When the C vacancy at the C core of the basal 90° Shockley partial in SiC (space group P63mc) (4H polytype, Burgers vector 1/3⟨1-100⟩, line along ⟨11-20⟩, glide plane (0001), core structure: glide set, with the single-period reconstruction, one defect per 12.3 Å of line) is calculated with HSE06 on r²SCAN geometries (remark: not checked against measurements), the equilibrium charge state q at the dislocation core for E_F = E_VBM + E_g/2 is 0.00 e, the most stable charge state in the bulk with the Fermi level at mid-gap is 2 e, the charge transition level ε(+2/0) at the dislocation core, relative to the bulk VBM is 0.65 eV, the charge transition level ε(+2/+1) in the bulk, relative to the VBM is 1.67 eV, the charge transition level ε(+1/0) in the bulk, relative to the VBM is 1.73 eV and the charge transition level ε(0/-1) in the bulk, relative to the VBM is 2.73 eV.